Computed values

Calculations on Al2In3PSb4 (space group R3m) (lattice fixed to that of In3Ga2PSb4) with PBE (remark: doubtful: the result may have an error that comes from the set-up or the analysis) yield an average distance from the Al site to its first coordination shell of 2.649 Å.
With r2SCAN, we obtain for Al2AsN (space group Cm) (remark: doubtful: the result may have an error that comes from the set-up or the analysis) an average distance from the Al site to its first coordination shell of 2.117 Å.
Calculations on Al4AsN3 (space group Cm) with r2SCAN yield an average distance from the Al site to its first coordination shell of 1.998 Å.
Calculations on AlGaO3 (space group Cm) with PBE yield an average distance from the Al site to its first coordination shell of 1.895 Å.
With PBEsol, we obtain for Al2B4N3P3 (space group Cm) an average distance from the Al site to its first coordination shell of 1.874 Å.
With PBE, we obtain for Al3As3N8 (space group Pm) an average distance from the Al site to its first coordination shell of 1.875 Å.
With PBEsol, we obtain for Al3N2P (space group P3m1) (remark: doubtful: the result may have an error that comes from the set-up or the analysis) an average distance from the Al site to its first coordination shell of 2.022 Å.
Calculations on Al4CoNiPt2 (space group Pm) with PBE yield an average distance from the Al site to its first coordination shell of 2.623 Å.
With LDA, we obtain for Al2PSb (space group Cm) an average distance from the Al site to its first coordination shell of 2.605 Å.
With PBE, we obtain for Al2FeO6Ru (space group C2/m) an average distance from the Al site to its first coordination shell of 1.775 Å.
Calculations on Al6S7 (space group P21/m) with PBEsol yield an average distance from the Al site to its first coordination shell of 2.472 Å.
With PBE, we obtain for Al4As2NSb (space group Pm) an average distance from the Al site to its first coordination shell of 2.252 Å.